Computed values

We ran MACE-MPA-0 (machine-learned potential) on a selenium atom occupying a cadmium lattice site (Se_{Cd}) in wurtzite CdTe (space group P63mc) (1/18 substitution) and found that its substitution energy E_sub is 2.11 eV. When a lutetium atom occupying a scandium lattice site (Lu_{Sc}) in ScRhAu2 (space group P4/mmm) (1/8 substitution) is calculated with DFT-PBEsol, the substitution energy E_sub is 0.01 eV.